titanium disilicide [No. 63], He bound to the Si vacancy, the lowest of the inequivalent Si sites, He next to 6 Ti and 6 Si by RPBE on rescaled r2SCAN geometries (remark: not checked against measurements) → binding energy of interstitial He to the vacancy (positive if they attract, without zero-point energy) 2.22 eV, binding energy of interstitial He to the vacancy (positive if they attract, with zero-point energy from r2SCAN) 2.27 eV
monoclinic zirconia, pair made of interstitial F and Nb at the Zr position, charge +1, spin 1/2, about C1 symmetry, nucleus: F with 2 O at 2.11 to 2.36 Å and 3 Zr at 2.25 to 2.44 Å, part of the defect, 2.11 Å from the atom with the most spin by r2SCAN on HSE06 geometries (remark: a lower, rearranged state exists; in a test radical the isotropic part was over 25% off the all-electron value) → isotropic ¹⁹F hyperfine coupling a 322 MHz, axial ¹⁹F hyperfine coupling b (A∥ = a + 2b) 183 MHz
zircon-type ZrSiO₄, oxygen divacancy, charge -3, spin 1/2, about C1 symmetry, nucleus: Si with 4 O at 1.59 to 1.64 Å, 3.21 Å from the atom with the most spin by DD-PBE0 on HSE06 geometries (remark: the isotropic part lacks core polarization) → isotropic ²⁹Si hyperfine coupling a -18.3 MHz, axial ²⁹Si hyperfine coupling b (A∥ = a + 2b) -1.19 MHz
substitutional Nb at a lattice site 4.0 Å below the stepped Mo(321) surface by RPBE on rescaled rev-vdW-DF2 geometries (remark: the same calculation in rev-vdW-DF2 missed its lab check on pure metals) → substitution energy (Nb taken from solid Nb, Mo returned to solid Mo) -0.37 eV
Br/Si(100) at a coverage of 3.4 nm⁻² (substrate initially bare with p(2×2) buckled dimers), recoil ejection of SiBr from the surface, kick along the outward normal to the group SiBr as a whole, which has 3 Si-Si bonds to the surface and whose Si lies 2.08 Å below the highest atom, 1.18 nm² cell at 0 K, one trajectory after a recoil of 17.28 eV by r2SCAN molecular dynamics → kinetic energy of the SiBr along the normal (at 77.08 fs) 8.51 eV, kinetic energy of the SiBr along the normal (at 90.42 fs) 8.19 eV, kinetic energy of the SiBr along the normal (at 103.6 fs) 8.06 eV
SrO-terminated (001) surface of tetragonal SrTiO₃, bare before adsorbing 7.4 HF per nm², reaction HF(g) → HF(surface, split or whole), 1.21 nm² cell by HSE06//r2SCAN+rVV10 (remark: not checked against measurements; a rebuilt layer, which a real surface needn't reach) → mean reaction energy (from zero up to this coverage) -1.71 eV, mean reaction energy (from 5.0 per nm² up to this coverage) -1.42 eV
threefold-coordinated Si atom with one dangling bond and three O neighbours, near the interface between SiO₂ and Si₀.₇₅Ge₀.₂₅(110) strained to the Si lattice, 4.3 Å into the amorphous SiO2 from interface 2, total charge 0, reaction: Si-H + HF → Si-F + H2 by r2SCAN (remark: one path at one site in one model; not checked against measurements) → energy of the initial state relative to the neutral passivated site alone and HF in the gas -0.33 eV, energy of the transition state relative to the neutral passivated site alone and HF in the gas 1.24 eV, reaction energy from separated reactants to separated products -1.45 eV
substitutional Mo on the Al site at the Σ3 (111)[11̄0] symmetric tilt grain boundary of CsCl-type IrAl, one solute atom per 0.62 nm² by r2SCAN (remark: not checked against measurements) → segregation energy from a substitutional site in bulk IrAl (negative if bound) (most stable site) -2.37 eV
2H-molybdenum ditelluride [No. 194], Ge at the Mo position, in the growth that favours it most, with chemical potentials relative to the elements of -0.13 eV for Ge and -0.92 eV for Mo by r2SCAN+rVV10 with HSE06 band edges (remark: not converged with the cell's size; not checked against measurements) → formation energy with Fermi level at valence band top (charge 0) 2.29 eV, formation energy with Fermi level in mid gap 2.29 eV
Bi3SbTe6 [R-3m], interstitial Ru, an ordered alloy by HSE06 (remark: a lower state may be missing; a charge may not be stable; this method missed its lab check on levels) → zero phonon line (hole capture at charge +1) 0.43 eV, relaxation energy (hole capture at charge +1) 0.13 eV, emission peak if radiative (hole capture at charge +1) 0.30 eV, emission width at 300 K (hole capture at charge +1) 0.19 eV
WF6 adsorbed on bare Ru(10-10), coverage 1.09 per nm², intact by rev-vdW-DF2 → shortest bond from adsorbate W to surface Ru 2.72 Å
aluminum nitride, pair made of an Al-site vacancy and Sc at the Al position, charge 0, spin 3/2, about Cs symmetry, nucleus: Sc with 4 N at 2.00 to 2.11 Å, part of the defect, 4.44 Å from the atom with the most spin by HSE06 (remark: transition-metal guests' couplings missed their lab check) → isotropic ⁴⁵Sc hyperfine coupling a -3.81 MHz, axial ⁴⁵Sc hyperfine coupling b (A∥ = a + 2b) 0.96 MHz
a-SiO₂ surface at a coverage of 4.1 OH/nm², band of the C-C stretch of CH bonded to two C and Ru (the higher in wavenumber of 2 such; 2 modes per cell) at the reacting site before the step O-H* + O-Ru(C5H5)* → (O)2Ru* + CpH (earlier: RuCp2 binds at O-H and loses Cp as CpH), 1.5 nm² cell by rev-vdW-DF2 (remark: such values missed their lab check in r2SCAN+rVV10; one small patch, and a learned potential made the glass) → harmonic wavenumber (intensity-weighted mean) 1340 cm-1
N diffusion along the coincidence interface of Ru(0001) with N-terminated WC-type TaN(0001), matched at 16:13 surface cells, rotated by 13.9°, TaN strained by 2.2% and 2.2% by RPBE (remark: the same calculation in r2SCAN missed its lab check; an idealized interface; some host atoms leave their sites in the lowest form) → segregation energy from its most stable site in bulk Ru (negative if bound) -0.84 eV
β-Ga2O3 [C2/m], P on O's site, on the O site with 4 Ga neighbours at a mean 2.01 Å, net spin 1 μB at charge +4 and 0 μB at charge +3 by r2SCAN (remark: it has rearranged away from the named sites; one charge is never the lowest (negative U); the same atoms are lower as another defect; an unsure charge correction; one vibration describes it poorly; such barriers missed their lab check, and real ones can be far lower) → Marcus capture barrier (electron capture at charge +4) 0.11 eV
HfO2 [Pca21], Mg on Hf's site next to a vacancy of O, charge +1, spin 1/2, on the O site with 3 Hf at a mean 2.10 Å, about C1 symmetry, nucleus: O with 4 Hf at 2.14 to 2.21 Å, 2.69 Å from the atom with the most spin by HSE06 (remark: this charge is never the stable one; the electron may be partly the host's own) → isotropic ¹⁷O hyperfine coupling a -4.43 MHz, axial ¹⁷O hyperfine coupling b (A∥ = a + 2b) -4.61 MHz, quadrupole coupling eQVzz/h of ¹⁷O -1.76 MHz, field-gradient asymmetry η 0.39, net spin on the atom (in its Voronoi cell) 0.023 electrons, net s spin on the atom (in its PAW sphere) 0.001 electrons